Calculated properties

Crystal; Symmetry; System; Theory; Remark; Hole mass (harmonic mean over directions) [m_e]
Ge2NPO; #9; under biaxial strain of +1.2% in the (001) plane; PBEsol; doubtful; 1.663